Calculated properties

- the reaction SiH3N(CH3)2* → N(CH3)2* + SiH3* on Si-terminated CoSi2(111) precovered with 5.4 Co per nm², 1.12 nm² cell: harmonic transition-state theory on RPBE//rev-vdW-DF2 (remark: an adsorbed state may be short-lived; it may split as it lands; may be too fast, as any rise to the separated fragments isn't counted) decadic logarithm of the forward rate coefficient in s⁻¹ at 200 °C 0.7, decadic logarithm of the forward rate coefficient in s⁻¹ at 300 °C 3.0, decadic logarithm of the forward rate coefficient in s⁻¹ at 400 °C 4.6
- the reaction CHC* → CH* + C* on Al/Ru-terminated RuAl(110): harmonic transition-state theory on rev-vdW-DF2 (remark: this method missed its lab check on barriers) decadic logarithm of the forward rate coefficient in s⁻¹ at 200 °C 1.0, decadic logarithm of the forward rate coefficient in s⁻¹ at 300 °C 3.1, decadic logarithm of the forward rate coefficient in s⁻¹ at 400 °C 4.6, log₁₀(k_−1/s⁻¹), reverse step, per site with θ = 1 for each reacting adsorbate, T = 300 °C -1.8
- the reaction CH2C(O)CHCC* + O* → CHC(O)CHCC* + OH* on Rh(100): harmonic transition-state theory on RPBE//rev-vdW-DF2 (remark: the barrier may be too low, as DFT didn't follow the whole path) log₁₀(k1/s⁻¹), forward step, per site with θ = 1 for each adsorbed reactant, T = 200 °C -3.5, log₁₀(k1/s⁻¹), forward step, per site with θ = 1 for each adsorbed reactant, T = 300 °C -0.8, log₁₀(k1/s⁻¹), forward step, per site with θ = 1 for each adsorbed reactant, T = 400 °C 1.1, log₁₀(k_−1/s⁻¹), reverse step, per site with θ = 1 for each reacting adsorbate, T = 300 °C 1.9
- bond-breaking step IrH(PF3)4* → Ir(PF3)4* + H* on phosphorus-precovered iridium (111), 5.0 P nm⁻², 1.61 nm² surface supercell: harmonic transition-state theory on optB88-vdW//rev-vdW-DF2 (remark: the same calculation in rev-vdW-DF2 missed its lab check on clean surfaces' barriers) decadic logarithm of the forward rate coefficient in s⁻¹ at 200 °C -0.6, decadic logarithm of the forward rate coefficient in s⁻¹ at 300 °C 1.9, decadic logarithm of the forward rate coefficient in s⁻¹ at 400 °C 3.7, log₁₀(k_−1/s⁻¹), reverse step, per site with θ = 1 for each reacting adsorbate, T = 300 °C -0.9, reactive sticking coefficient at 300 °C (log10) -9.8
- the reaction MoH2(cyclo[CCHCHCHCH])(Cp)* → MoH2(Cp)* + cyclo[CCHCHCHCH]* on Mo(110): harmonic transition-state theory on optB88-vdW//rev-vdW-DF2 (remark: the same calculation in rev-vdW-DF2 missed its lab check on barriers; an adsorbate's ring lies on the surface, and has nearly left its metal) decadic logarithm of the forward rate coefficient in s⁻¹ at 200 °C 5.1, decadic logarithm of the forward rate coefficient in s⁻¹ at 300 °C 6.5, decadic logarithm of the forward rate coefficient in s⁻¹ at 400 °C 7.4
- reaction Ru(Me-amd)2(CO)2* → Ru(Me-amd)(CO)2* + Me-amd* on Ru(0001) precovered with 1.9 Me-amd per nm², 1.59 nm² cell, Me-amd: N,N'-dimethylacetamidinate: harmonic transition-state theory on optB88-vdW//rev-vdW-DF2 (remark: the same calculation in rev-vdW-DF2 missed its lab check on clean surfaces' barriers; may be too fast, as any rise to the separated fragments isn't counted) decadic logarithm of the forward rate coefficient in s⁻¹ at 200 °C 9.5, decadic logarithm of the forward rate coefficient in s⁻¹ at 300 °C 10.4, decadic logarithm of the forward rate coefficient in s⁻¹ at 400 °C 10.9, log10 of the reactive sticking coefficient at 300 °C, neglecting site blocking by the layer 0.0
- reaction AlH2(iPr-amd)* → AlH2* + iPr-amd* on Al/Cu-terminated θ-CuAl2(101), iPr-amd: N,N'-diisopropylacetamidinate: harmonic transition-state theory on optB88-vdW//rev-vdW-DF2 (remark: the same calculation in rev-vdW-DF2 missed its lab check on barriers) decadic logarithm of the forward rate coefficient in s⁻¹ at 200 °C 1.4, decadic logarithm of the forward rate coefficient in s⁻¹ at 300 °C 3.3, decadic logarithm of the forward rate coefficient in s⁻¹ at 400 °C 4.6, log₁₀(k_−1/s⁻¹), reverse step, per site with θ = 1 for each reacting adsorbate, T = 300 °C 4.0, reactive sticking coefficient at 300 °C (log10) -3.9
- reaction Al(N(CH3)2)(Me-amd)* → Al(Me-amd)* + N(CH3)2* on Al-terminated NiAl(100), Me-amd: N,N'-dimethylacetamidinate: harmonic transition-state theory on RPBE//rev-vdW-DF2 decadic logarithm of the forward rate coefficient in s⁻¹ at 200 °C 5.8, decadic logarithm of the forward rate coefficient in s⁻¹ at 300 °C 7.2, decadic logarithm of the forward rate coefficient in s⁻¹ at 400 °C 8.2, log₁₀(k_−1/s⁻¹), reverse step, per site with θ = 1 for each reacting adsorbate, T = 300 °C 3.7
- reaction Hf(CpH)(NH2)Cl* → Hf(CpH)Cl* + NH2* on Hf/N-terminated HfN(100): harmonic transition-state theory on r2SCAN+rVV10//rev-vdW-DF2 (remark: the same calculation in rev-vdW-DF2 missed its lab check on barriers) decadic logarithm of the forward rate coefficient in s⁻¹ at 200 °C -0.1, decadic logarithm of the forward rate coefficient in s⁻¹ at 300 °C 2.2, decadic logarithm of the forward rate coefficient in s⁻¹ at 400 °C 3.7, log₁₀(k_−1/s⁻¹), reverse step, per site with θ = 1 for each reacting adsorbate, T = 300 °C 9.6
- SiH3F(ads) → SiH2F(ads) + H(ads) on NiSi(010) (Ni/Si termination, b < a < c): harmonic transition-state theory on RPBE//rev-vdW-DF2 (remark: the barrier may be too low, as DFT didn't follow the whole path) decadic logarithm of the forward rate coefficient in s⁻¹ at 200 °C 11.7, decadic logarithm of the forward rate coefficient in s⁻¹ at 300 °C 12.0, decadic logarithm of the forward rate coefficient in s⁻¹ at 400 °C 12.2, reactive sticking coefficient at 300 °C (log10) -2.2
- reaction Al(C2H5)3Cl* + ZrCpCl2* → Zr(C2H5)CpCl2* + Al(C2H5)2Cl* on Al-terminated D023-ZrAl3(110): harmonic transition-state theory on optB88-vdW//rev-vdW-DF2 (remark: the same calculation in rev-vdW-DF2 missed its lab check on barriers; further bonds break past the saddle) log₁₀(k1/s⁻¹), forward step, per site with θ = 1 for each adsorbed reactant, T = 200 °C -2.6, log₁₀(k1/s⁻¹), forward step, per site with θ = 1 for each adsorbed reactant, T = 300 °C -0.1, log₁₀(k1/s⁻¹), forward step, per site with θ = 1 for each adsorbed reactant, T = 400 °C 1.6
- reaction Mo((CH3)3CN)2(N(CH3)2)* → Mo((CH3)3CN)2* + N(CH3)2* on Si-terminated Mo5Si3(110): harmonic transition-state theory on optB88-vdW//rev-vdW-DF2 (remark: the same calculation in rev-vdW-DF2 missed its lab check on barriers) decadic logarithm of the forward rate coefficient in s⁻¹ at 200 °C 11.9, decadic logarithm of the forward rate coefficient in s⁻¹ at 300 °C 12.1, decadic logarithm of the forward rate coefficient in s⁻¹ at 400 °C 12.3, log₁₀(k_−1/s⁻¹), reverse step, per site with θ = 1 for each reacting adsorbate, T = 300 °C -0.4